Calculated properties

Q: What does r2SCAN+rVV10 give for the (210) facet of CsCl-type RuGa?
A: The electron work function is 4.51 eV.

Task: estimate the r2SCAN+rVV10, against HSE06's band edges result for the F interstitial (Fᵢ) in Hg₃CdTe₄ (P-43m, cubic).
Answer: donor CTL below the CB minimum 0.24 eV, acceptor level position above E_v 0.09 eV and deepest defect level measured from the nearest band edge 0.09 eV